{"compound": "V_GaH_2 complex near the Al2O3/GaN(0001) interface", "system": "3.4 Å inside GaN from interface 1, Al2O3/GaN on the (0001) Ga face", "method": "DFT-r2SCAN", "remark": "one site in one model; a metastable level in HSE06; includes a wider rearrangement of the stack; an unsure charge correction; the same calculation in HSE06 missed its lab check", "E(+5/+4) − EV, with EV of GaN [eV]": 0.00}
{"compound": "Si dangling-bond site backed by three N and substituted with As, near the interface of Si3N4 on the polar orientations of GaN", "system": "amorphous Si3N4 on GaN(000-1) (N face), interface no. 2, 1.0 Å from the interface into the Si3N4", "method": "HISS", "remark": "one site in one model; the glass itself may hold the carrier; includes a wider rearrangement of the stack; the same calculation in HSE06 missed its lab check", "E(+1/0) − EV, with EV of GaN [eV]": 0.54}
{"compound": "V_Ga near the SiO2/(1-100)-oriented GaN interface", "system": "1.5-Å depth into GaN relative to interface 2, bonded to 4 N atoms", "method": "TASK", "remark": "one site in one model; one charge is only metastable; the defect moves or rebonds away from this site; the same calculation in HSE06 missed its lab check", "E(+4/+3) − EV, with EV of GaN [eV]": -0.91}
{"compound": "interstitial O in the near-interface region of the Al2SiO5/GaN(0001) system", "system": "0.0 Å into the amorphous Al2SiO5 from interface 2, the N face, (000-1), of GaN against Al2SiO5, bonded to 1 Al + 3 Ga at charge +2, bonded to 1 Ga + 2 Si at charge -2", "method": "HISS", "remark": "one site in one model; includes a wider rearrangement of the stack; the defect moves or rebonds away from this site; its depth differs with its charge; the same calculation in HSE06 missed its lab check", "E(+2/0) − EV, with EV of GaN [eV]": 1.74}